First-principles data

PET-OMat-S (machine-learned potential) run on Zn6Au3Ca2(10-10) slab (space group No. 189), 6.6-Å-thick slab finished: surface energy = 0.8 J/m2
vdW-DF3-opt2 run on CuRu2NbTa2, (110)-oriented film, thickness: approx. 8 Å finished: average DOS within approximately ±0.2 eV of the Fermi level = 0.670 states/eV per atom
r²SCAN run on Au3Y (space group No. 59), Zn dopant on an Au site (site 1 of 2), site fraction 1/24 finished: a = 4.997 Å, length of lattice vector b = 6.234 Å, lattice parameter c = 5.085 Å, average bond length at the dopant site (12 nearest neighbors) = 3.022 Å, ΔV_atom/V_atom = -0.190 %
HSE06 run on Nb7Au (space group P4/mmm), neutral B interstitial, 32-atom cell finished: average DOS within approximately ±0.4 eV of the Fermi level = 0.678 states/eV per atom
r²SCAN run on In7Te10 (space group No. 155) finished: formation energy from the elements = -0.5 eV/atom
PBEsol run on B8N3P4As (space group No. 25), neutral B-site vacancy (site 2 of 6), 64-atom cell, chemical potentials of the pure elements finished: formation energy E_f = 1.9 eV
HSE06 run on AlZn4Sc5(101) slab (space group No. 123), 13.0-Å-thick slab finished: average DOS within approximately ±0.2 eV of the Fermi level = 0.541 states/eV per atom
HSEsol run on CoZr3Ge2(100) slab (space group No. 62), 16.0-Å-thick slab finished: WF = 4.1 eV
vdW-DF-cx run on Sc2SbS(001) slab (space group No. 62), 13.1-Å-thick slab (remark: doubtful: it includes the strain energy of another functional's geometry) finished: surface energy = 1.7 J/m2
r²SCAN run on TaCa6O8 (space group No. 225) finished: a = 9.483 Å
PBEsol run on scheelite lutetium niobate(001) slab, 10.7-Å-thick slab finished: EA = 3.8 eV
PBEsol+D3(BJ) run on K2MgH4 (space group I4/mmm), (100) surface, 10.0 Å film (remark: doubtful: it includes the strain energy of another functional's geometry) finished: surface energy = 0.6 J/m2
HSE06 run on Bi4SnSc5(110) slab (space group No. 87), 6.6-Å-thick slab finished: calculated energy band gap = 0.0 eV
PET-OMat-S (machine-learned potential) run on NiCo4(110) slab (space group No. 87), 7.7-Å-thick slab finished: surface energy = 2.7 J/m2
PET-OMAD-S (machine-learned potential) run on GeSi12C3 (space group No. 8), N dopant on a C site (site 1 of 3), site fraction 1/6 finished: substitution energy = -1.0 eV
PBEsol run on Pt9NbSc2 (space group No. 123) finished: average DOS within approximately ±0.4 eV of the Fermi level = 0.399 states/eV per atom
HSE06 run on Ir2MoMg (space group No. 123), Fe dopant on a Mo site, site fraction 1/8 finished: substitution energy = 0.5 eV
HISS run on Au8Pd3(001) slab (space group No. 12), 9.9-Å-thick slab (remark: doubtful: it includes the strain energy of another functional's geometry) finished: surface energy = 1.4 J/m2
r²SCAN run on Cr3Si-type SnMo3, Au dopant on a Mo site, site fraction 1/24 finished: average DOS within approximately ±0.4 eV of the Fermi level = 0.591 states/eV per atom
PBEsol run on Ga2Ir3La3 (space group No. 11), neutral Ga antisite on the Ir site (8-fold site), 32-atom simulation cell finished: average DOS within approximately ±0.4 eV of the Fermi level = 0.673 states/eV per atom
r2SCAN+rVV10 run on PbI2 (lead iodide) (space group No. 156), nanosheet, 2-layer slab finished: EA = 3.7 eV
WC run on Ti8C5 (space group No. 166) finished: average DOS within approximately ±0.4 eV of the Fermi level = 0.516 states/eV per atom
r²SCAN run on La2NiGaSi2 (space group Imm2), (100) surface, 6.2 Å film finished: average DOS within approximately ±0.2 eV of the Fermi level = 0.821 states/eV per atom
HSE06 run on Ti2In (space group P63/mmc) (remark: doubtful: it includes the strain energy of another functional's geometry) finished: formation energy from the elements = -0.1 eV/atom